Ga₂In₆Sr [P4/mmm, no. 123]; r²SCAN; lattice constant a: 4.555 Å; lattice constant c: 11.09 Å